DFT results

Sc2CoAs (#38), biaxially strained by +1.2% in the (010) plane | HSE06 hybrid DFT | elastic strain energy 3.779 meV atom⁻¹ | average in-plane stress (σ_xx + σ_yy)/2 (tensile > 0) 2.908 GPa
KLaO2 (#194), constrained to the KYO2 lattice | GW (G0W0@PBE) | computed E_g^dir 4.897 eV
BeZnSe2 (#8), +0.8% uniaxial strain parallel to [010] | GGA-PBEsol | reciprocal of the direction-averaged inverse hole effective mass 0.351 m_0 | elastic strain energy 0.348 meV atom⁻¹ | σ (uniaxial, tension positive) 0.785 GPa
Sr3Zn6Al3SiGe2 (C2) | r²SCAN-L | DOS near E_F (about ±0.4 eV) 0.231 states/eV per atom
Sn8Si7C (R3m), at 1 GPa | GGA-PBEsol | volume 25 Å^3/atom
Sc4SiTe3 (#221) | MACE-MPA-0 (machine-learned potential) | lowest optical-branch frequency at the BZ center (negative for an imaginary mode) 28.47 cm^-1
Mg2ZnSe2Te (I-4m2) | evGW@r²SCAN | computed bandgap energy 3.5 eV
Ti2CuAl2 (R3m), +2% uniaxial strain along [0001] | r2SCAN meta-GGA | mean transverse strain ε_trans -0.447 %